[DD-r2SCAN] monoclinic hafnium dioxide, Na_Hf, net spin 1 μB at charge 0 and 0 μB at charge -1, in a metastable form at charge -1 (remark: one vibration describes it poorly; the host also self-traps holes; from an extrapolated curve; such barriers missed their lab check, and real ones can be far lower): classical barrier for hole capture at charge state -1 (configuration-coordinate diagram) = 0.08 eV